First-principles data

Crystal & Symmetry & System & Functional & Remark & Result \\
\hline
HfSiO4 & I4_1/amd & neutral Si-on-Hf antisite defect (SiHf), 36-atom supercell, referenced to the pure elements & BLYP & doubtful: it includes the strain energy of another functional's geometry & E_form 7.35 eV \\
AgSn2Sb & R-3m & (11-20) surface, 6.3 Å film & SCAN+rVV10 & doubtful & D(E) averaged from about 0.2 eV below to about 0.2 eV above EF 0.505 states/eV per atom \\
Rb2Sr4Bi2O9F & P1 & close pair & TPSSh & - & calculated largest energy gap near the Fermi level 1.687 eV; calculated ε(lowest unoccupied) − ε(highest occupied) 1.687 eV \\
Sr2NiPoO6 & C2/m & Se incorporated on the O sublattice (SeO) (5-fold site), 1 out of 18 & r2SCAN+rVV10 & - & energy of substitution 3.76 eV \\
TiCoGe & P6_3mc & - & DFT-PBEsol & - & volume 13.5 A^3/atom \\
HfPd6Zn5 & Cmmm & - & PET-OMat-S (machine-learned potential) & - & B0 140 GPa \\
Ir2PdZn4 & I4/mmm & neutral Pd interstitial (Pd_i), 28-atom simulation cell & r2SCAN+D3(BJ)-ATM+SOC & - & D(E) averaged from about 0.4 eV below to about 0.4 eV above EF 0.273 states/eV per atom \\
BaBiS2F & P4/nmm & (100) facet, t_film = 8.4 Å & DFT-PBEsol & - & surface energy per unit area 0.38 J m-2 \\
AuCu5 & P-62m & (10-10) facet, t_film = 3.9 Å & DFT-r2SCAN & - & surface energy per unit area 1.61 J m-2 \\
SrMg2Au4Al & R-3m & neutral Al interstitial (Al_i), 32-atom simulation cell & BEEF-vdW & - & D(E) averaged from about 0.4 eV below to about 0.4 eV above EF 0.345 states/eV per atom \\
ZrNi4P2 & P4_2/mnm & (001) facet, t_film = 7.1 Å & DFT (LDA) & - & calculated band gap 0.00 eV \\
Zr2NiP2 & P6_3/mmc & (10-10) facet, t_film = 13.0 Å & DFT (LDA) & doubtful: it includes the strain energy of another functional's geometry & surface energy per unit area 2.56 J m-2 \\
La3CoGa3Ge2 & P-62m & (10-10) surface, 18.6 Å film & DFT-r2SCAN & - & surface energy per unit area 0.86 J m-2 \\
ScRuGa5 & P4/mmm & Lu incorporated on the Sc sublattice (LuSc), 1 out of 4 & DFT-PBEsol & - & D(E) averaged from about 0.4 eV below to about 0.4 eV above EF 0.362 states/eV per atom \\
SrCu3 & R-3m & (11-20) surface, 6.2 Å film & MACE-MPA-0 (machine-learned potential) & - & surface energy per unit area 0.83 J m-2 \\
MgCd5S2Te4 & Cm & neutral S vacancy (VS) (next to 2 Cd and 2 Mg), 24-atom simulation cell & DFT-HSE06 & - & mean radial displacement of the defect's first coordination shell (positive outward) -0.009 Å; largest host-atom relaxation distance 0.794 Å \\